Calculated properties

With GGA-PBEsol, we obtain for ordered Mg$_{0.5}$Zn$_{0.5}$Se (space group P3m1) a cell volume per atom of 24 Å3/atom.